Formula	System	Theory	Result
isolated neutral He–Nb diatomic system	lowest electronic state found, spin-unrestricted	scalar-relativistic r2SCAN	spin-squared expectation value ⟨S²⟩ at 0.3 Å 8.75; spin-squared expectation value ⟨S²⟩ at 0.35 Å 8.75; spin-squared expectation value ⟨S²⟩ at 0.4 Å 8.75; spin-squared expectation value ⟨S²⟩ at 0.45 Å 8.75; spin-squared expectation value ⟨S²⟩ at 0.5 Å 8.75; spin-squared expectation value ⟨S²⟩ at 0.6 Å 8.75
isolated neutral B–Ag diatomic system	lowest electronic state found, spin-unrestricted	scalar-relativistic r2SCAN	spin-squared expectation value ⟨S²⟩ at 0.9 Å 0.00; spin-squared expectation value ⟨S²⟩ at 1 Å 0.00; spin-squared expectation value ⟨S²⟩ at 1.1 Å 0.00; spin-squared expectation value ⟨S²⟩ at 1.2 Å 0.00; spin-squared expectation value ⟨S²⟩ at 1.3 Å 0.00; spin-squared expectation value ⟨S²⟩ at 1.4 Å 0.00
isolated neutral Si–Sn diatomic system	lowest electronic state found, spin-unrestricted	scalar-relativistic r2SCAN	spin-squared expectation value ⟨S²⟩ at 0.7 Å 0.00; spin-squared expectation value ⟨S²⟩ at 0.8 Å 0.00; spin-squared expectation value ⟨S²⟩ at 0.9 Å 0.00; spin-squared expectation value ⟨S²⟩ at 1 Å 0.00; spin-squared expectation value ⟨S²⟩ at 1.1 Å 0.00; spin-squared expectation value ⟨S²⟩ at 1.2 Å 0.00
an isolated pair of neutral Rb and Pd atoms	lowest electronic state found, spin-unrestricted	scalar-relativistic r2SCAN	spin-squared expectation value ⟨S²⟩ at 0.3 Å 0.75; spin-squared expectation value ⟨S²⟩ at 0.35 Å 0.75; spin-squared expectation value ⟨S²⟩ at 0.4 Å 1.76; spin-squared expectation value ⟨S²⟩ at 0.45 Å 3.75; spin-squared expectation value ⟨S²⟩ at 0.5 Å 0.77; spin-squared expectation value ⟨S²⟩ at 0.6 Å 0.75
isolated neutral Xe–Bi diatomic system	lowest electronic state found, spin-unrestricted	scalar-relativistic r2SCAN	spin-squared expectation value ⟨S²⟩ at 4 Å 3.75
isolated neutral C–Tl diatomic system	lowest electronic state found, spin-unrestricted	scalar-relativistic r2SCAN	spin-squared expectation value ⟨S²⟩ at 1.1 Å 0.75; spin-squared expectation value ⟨S²⟩ at 1.2 Å 0.76; spin-squared expectation value ⟨S²⟩ at 1.3 Å 0.76; spin-squared expectation value ⟨S²⟩ at 1.4 Å 0.76; spin-squared expectation value ⟨S²⟩ at 1.5 Å 0.76; spin-squared expectation value ⟨S²⟩ at 1.6 Å 0.76
isolated neutral Na–Cr diatomic system	lowest electronic state found, spin-unrestricted	scalar-relativistic r2SCAN	spin-squared expectation value ⟨S²⟩ at 0.15 Å 3.75; spin-squared expectation value ⟨S²⟩ at 0.2 Å 3.75; spin-squared expectation value ⟨S²⟩ at 0.25 Å 3.75; spin-squared expectation value ⟨S²⟩ at 0.3 Å 3.75; spin-squared expectation value ⟨S²⟩ at 0.35 Å 3.76; spin-squared expectation value ⟨S²⟩ at 0.4 Å 0.76
an isolated pair of neutral Sr atoms	lowest electronic state found, spin-unrestricted	scalar-relativistic r2SCAN	spin-squared expectation value ⟨S²⟩ at 3.5 Å 1.17; spin-squared expectation value ⟨S²⟩ at 3.75 Å 0.00; spin-squared expectation value ⟨S²⟩ at 4 Å 0.00
isolated neutral H–Y diatomic system	lowest electronic state found, spin-unrestricted	scalar-relativistic r2SCAN	spin-squared expectation value ⟨S²⟩ at 0.05 Å 6.00; spin-squared expectation value ⟨S²⟩ at 0.07 Å 6.00; spin-squared expectation value ⟨S²⟩ at 0.1 Å 6.00; spin-squared expectation value ⟨S²⟩ at 0.125 Å 6.00; spin-squared expectation value ⟨S²⟩ at 0.15 Å 6.00; spin-squared expectation value ⟨S²⟩ at 0.2 Å 6.00
isolated neutral Ca–Sb diatomic system	lowest electronic state found, spin-unrestricted	scalar-relativistic r2SCAN	spin-squared expectation value ⟨S²⟩ at 1.2 Å 0.75; spin-squared expectation value ⟨S²⟩ at 1.3 Å 0.75; spin-squared expectation value ⟨S²⟩ at 1.4 Å 0.75; spin-squared expectation value ⟨S²⟩ at 1.5 Å 0.75; spin-squared expectation value ⟨S²⟩ at 1.6 Å 0.75; spin-squared expectation value ⟨S²⟩ at 1.8 Å 0.75
isolated neutral P–Co diatomic system	lowest electronic state found, spin-unrestricted	scalar-relativistic r2SCAN	spin-squared expectation value ⟨S²⟩ at 1.1 Å 2.01; spin-squared expectation value ⟨S²⟩ at 1.2 Å 2.01; spin-squared expectation value ⟨S²⟩ at 1.3 Å 0.00; spin-squared expectation value ⟨S²⟩ at 1.4 Å 0.00; spin-squared expectation value ⟨S²⟩ at 1.5 Å 0.00; spin-squared expectation value ⟨S²⟩ at 1.6 Å 2.10
system of two uncharged O atoms in free space	lowest electronic state found, spin-unrestricted	scalar-relativistic r2SCAN	spin-squared expectation value ⟨S²⟩ at 0.3 Å 2.00; spin-squared expectation value ⟨S²⟩ at 0.35 Å 2.00; spin-squared expectation value ⟨S²⟩ at 0.4 Å 2.00; spin-squared expectation value ⟨S²⟩ at 0.45 Å 2.00; spin-squared expectation value ⟨S²⟩ at 0.5 Å 2.00; spin-squared expectation value ⟨S²⟩ at 0.6 Å 2.00
isolated neutral He–Cr diatomic system	lowest electronic state found, spin-unrestricted	scalar-relativistic r2SCAN	spin-squared expectation value ⟨S²⟩ at 2 Å 12; spin-squared expectation value ⟨S²⟩ at 2.2 Å 12; spin-squared expectation value ⟨S²⟩ at 2.4 Å 12; spin-squared expectation value ⟨S²⟩ at 2.6 Å 12; spin-squared expectation value ⟨S²⟩ at 2.8 Å 12
an isolated pair of neutral Sc and W atoms	lowest electronic state found, spin-unrestricted	scalar-relativistic r2SCAN	spin-squared expectation value ⟨S²⟩ at 0.3 Å 0.76; spin-squared expectation value ⟨S²⟩ at 0.35 Å 0.76; spin-squared expectation value ⟨S²⟩ at 0.4 Å 0.76; spin-squared expectation value ⟨S²⟩ at 0.45 Å 0.76; spin-squared expectation value ⟨S²⟩ at 0.5 Å 0.76; spin-squared expectation value ⟨S²⟩ at 0.6 Å 0.75
isolated neutral P–Rh diatomic system	lowest electronic state found, spin-unrestricted	scalar-relativistic r2SCAN	spin-squared expectation value ⟨S²⟩ at 1.1 Å 2.01; spin-squared expectation value ⟨S²⟩ at 1.2 Å 2.01; spin-squared expectation value ⟨S²⟩ at 1.3 Å 2.01; spin-squared expectation value ⟨S²⟩ at 1.4 Å 0.00; spin-squared expectation value ⟨S²⟩ at 1.5 Å 0.00; spin-squared expectation value ⟨S²⟩ at 1.6 Å 0.00
an isolated pair of neutral Hg and Pb atoms	lowest electronic state found, spin-unrestricted	scalar-relativistic r2SCAN	spin-squared expectation value ⟨S²⟩ at 0.45 Å 0.00; spin-squared expectation value ⟨S²⟩ at 0.5 Å 0.00; spin-squared expectation value ⟨S²⟩ at 0.6 Å 3.01; spin-squared expectation value ⟨S²⟩ at 0.7 Å 0.00; spin-squared expectation value ⟨S²⟩ at 0.8 Å 0.00; spin-squared expectation value ⟨S²⟩ at 0.9 Å 0.00
isolated neutral Ne–Hf diatomic system	lowest electronic state found, spin-unrestricted	scalar-relativistic r2SCAN	spin-squared expectation value ⟨S²⟩ at 0.6 Å 0.00; spin-squared expectation value ⟨S²⟩ at 0.7 Å 2.00; spin-squared expectation value ⟨S²⟩ at 0.8 Å 2.00; spin-squared expectation value ⟨S²⟩ at 0.9 Å 1.01; spin-squared expectation value ⟨S²⟩ at 1 Å 1.01; spin-squared expectation value ⟨S²⟩ at 1.1 Å 1.01
an isolated pair of neutral Mg and P atoms	lowest electronic state found, spin-unrestricted	scalar-relativistic r2SCAN	spin-squared expectation value ⟨S²⟩ at 0.125 Å 3.75; spin-squared expectation value ⟨S²⟩ at 0.15 Å 3.75; spin-squared expectation value ⟨S²⟩ at 0.2 Å 0.75; spin-squared expectation value ⟨S²⟩ at 0.25 Å 0.75; spin-squared expectation value ⟨S²⟩ at 0.3 Å 0.80; spin-squared expectation value ⟨S²⟩ at 0.35 Å 1.48
isolated neutral Ne–S diatomic system	lowest electronic state found, spin-unrestricted	scalar-relativistic r2SCAN	spin-squared expectation value ⟨S²⟩ at 1.4 Å 0.00; spin-squared expectation value ⟨S²⟩ at 1.5 Å 0.00; spin-squared expectation value ⟨S²⟩ at 1.6 Å 0.00; spin-squared expectation value ⟨S²⟩ at 1.8 Å 2.01; spin-squared expectation value ⟨S²⟩ at 2 Å 2.01; spin-squared expectation value ⟨S²⟩ at 2.2 Å 2.01
isolated neutral Be–K diatomic system	lowest electronic state found, spin-unrestricted	scalar-relativistic r2SCAN	spin-squared expectation value ⟨S²⟩ at 2.2 Å 0.77; spin-squared expectation value ⟨S²⟩ at 2.4 Å 0.76; spin-squared expectation value ⟨S²⟩ at 2.6 Å 0.77; spin-squared expectation value ⟨S²⟩ at 2.8 Å 0.77; spin-squared expectation value ⟨S²⟩ at 3 Å 0.78
isolated neutral In–Sn diatomic system	lowest electronic state found, spin-unrestricted	scalar-relativistic r2SCAN	spin-squared expectation value ⟨S²⟩ at 1.4 Å 0.76; spin-squared expectation value ⟨S²⟩ at 1.5 Å 0.76; spin-squared expectation value ⟨S²⟩ at 1.6 Å 0.76; spin-squared expectation value ⟨S²⟩ at 1.8 Å 0.76; spin-squared expectation value ⟨S²⟩ at 2 Å 0.76; spin-squared expectation value ⟨S²⟩ at 2.2 Å 3.75
isolated neutral Ni–Ta diatomic system	lowest electronic state found, spin-unrestricted	scalar-relativistic r2SCAN	spin-squared expectation value ⟨S²⟩ at 0.8 Å 3.78; spin-squared expectation value ⟨S²⟩ at 0.9 Å 3.79; spin-squared expectation value ⟨S²⟩ at 1 Å 3.82; spin-squared expectation value ⟨S²⟩ at 1.1 Å 3.87; spin-squared expectation value ⟨S²⟩ at 1.2 Å 3.89; spin-squared expectation value ⟨S²⟩ at 1.3 Å 3.77
isolated neutral Mn–Zn diatomic system	lowest electronic state found, spin-unrestricted	scalar-relativistic r2SCAN	spin-squared expectation value ⟨S²⟩ at 0.6 Å 3.76; spin-squared expectation value ⟨S²⟩ at 0.7 Å 3.76; spin-squared expectation value ⟨S²⟩ at 0.8 Å 3.76; spin-squared expectation value ⟨S²⟩ at 0.9 Å 3.75; spin-squared expectation value ⟨S²⟩ at 1 Å 0.78; spin-squared expectation value ⟨S²⟩ at 1.1 Å 1.20
isolated neutral Be–Ge diatomic system	lowest electronic state found, spin-unrestricted	scalar-relativistic r2SCAN	spin-squared expectation value ⟨S²⟩ at 1.4 Å 2.01; spin-squared expectation value ⟨S²⟩ at 1.5 Å 2.18; spin-squared expectation value ⟨S²⟩ at 1.6 Å 2.18; spin-squared expectation value ⟨S²⟩ at 1.8 Å 2.16; spin-squared expectation value ⟨S²⟩ at 2 Å 2.18
isolated neutral Se–Tl diatomic system	lowest electronic state found, spin-unrestricted	scalar-relativistic r2SCAN	spin-squared expectation value ⟨S²⟩ at 1.4 Å 0.75; spin-squared expectation value ⟨S²⟩ at 1.5 Å 0.75; spin-squared expectation value ⟨S²⟩ at 1.6 Å 0.76; spin-squared expectation value ⟨S²⟩ at 1.8 Å 0.76; spin-squared expectation value ⟨S²⟩ at 2 Å 0.76; spin-squared expectation value ⟨S²⟩ at 2.2 Å 0.76
an isolated pair of neutral Rh and I atoms	lowest electronic state found, spin-unrestricted	scalar-relativistic r2SCAN	spin-squared expectation value ⟨S²⟩ at 0.35 Å 2.01; spin-squared expectation value ⟨S²⟩ at 0.4 Å 2.01; spin-squared expectation value ⟨S²⟩ at 0.45 Å 2.01; spin-squared expectation value ⟨S²⟩ at 0.5 Å 1.00; spin-squared expectation value ⟨S²⟩ at 0.6 Å 0.00; spin-squared expectation value ⟨S²⟩ at 0.7 Å 0.00
isolated neutral Mn–Pb diatomic system	lowest electronic state found, spin-unrestricted	scalar-relativistic r2SCAN	spin-squared expectation value ⟨S²⟩ at 0.8 Å 0.79; spin-squared expectation value ⟨S²⟩ at 0.9 Å 0.76; spin-squared expectation value ⟨S²⟩ at 1 Å 3.76; spin-squared expectation value ⟨S²⟩ at 1.1 Å 8.76; spin-squared expectation value ⟨S²⟩ at 1.2 Å 2.04; spin-squared expectation value ⟨S²⟩ at 1.3 Å 1.82
isolated neutral V–Kr diatomic system	lowest electronic state found, spin-unrestricted	scalar-relativistic r2SCAN	spin-squared expectation value ⟨S²⟩ at 0.6 Å 0.77; spin-squared expectation value ⟨S²⟩ at 0.7 Å 3.76; spin-squared expectation value ⟨S²⟩ at 0.8 Å 3.76; spin-squared expectation value ⟨S²⟩ at 0.9 Å 3.76; spin-squared expectation value ⟨S²⟩ at 1 Å 3.77; spin-squared expectation value ⟨S²⟩ at 1.1 Å 8.76
isolated neutral Nb–Ba diatomic system	lowest electronic state found, spin-unrestricted	scalar-relativistic r2SCAN	spin-squared expectation value ⟨S²⟩ at 0.8 Å 0.77; spin-squared expectation value ⟨S²⟩ at 0.9 Å 0.77; spin-squared expectation value ⟨S²⟩ at 1 Å 0.76; spin-squared expectation value ⟨S²⟩ at 1.1 Å 0.76; spin-squared expectation value ⟨S²⟩ at 1.2 Å 3.76; spin-squared expectation value ⟨S²⟩ at 1.3 Å 3.76
system of two uncharged La atoms in free space	lowest electronic state found, spin-unrestricted	scalar-relativistic r2SCAN	spin-squared expectation value ⟨S²⟩ at 1.4 Å 6.08; spin-squared expectation value ⟨S²⟩ at 1.5 Å 6.03; spin-squared expectation value ⟨S²⟩ at 1.6 Å 6.02; spin-squared expectation value ⟨S²⟩ at 1.8 Å 6.01; spin-squared expectation value ⟨S²⟩ at 2 Å 6.01; spin-squared expectation value ⟨S²⟩ at 2.2 Å 0.26
isolated neutral F–Mg diatomic system	lowest electronic state found, spin-unrestricted	scalar-relativistic r2SCAN	spin-squared expectation value ⟨S²⟩ at 0.1 Å 3.75; spin-squared expectation value ⟨S²⟩ at 0.15 Å 0.75; spin-squared expectation value ⟨S²⟩ at 0.2 Å 0.76; spin-squared expectation value ⟨S²⟩ at 0.25 Å 0.77; spin-squared expectation value ⟨S²⟩ at 0.3 Å 3.75; spin-squared expectation value ⟨S²⟩ at 0.35 Å 3.75
isolated neutral Al–Mo diatomic system	lowest electronic state found, spin-unrestricted	scalar-relativistic r2SCAN	spin-squared expectation value ⟨S²⟩ at 0.5 Å 0.78; spin-squared expectation value ⟨S²⟩ at 0.6 Å 0.77; spin-squared expectation value ⟨S²⟩ at 0.7 Å 1.11; spin-squared expectation value ⟨S²⟩ at 0.8 Å 0.80; spin-squared expectation value ⟨S²⟩ at 0.9 Å 0.77; spin-squared expectation value ⟨S²⟩ at 1 Å 0.76